DFT results

Task: estimate the hybrid DFT (HSE06) result for Ca3SbIBr2 (P4/mmm).
Answer: calculated minimum vertical band gap 2.240 eV, reciprocal of the direction-averaged inverse hole effective mass 0.345 mₑ, G_Hill 19.63 GPa, polycrystalline Young's modulus (Hill) 48.50 GPa, C11 68.61 GPa and C12 9.35 GPa

Task: estimate the DFT-PBEsol result for cubic lithium tetracyanoborate (No. 215).
Answer: calculated minimum vertical band gap 6.467 eV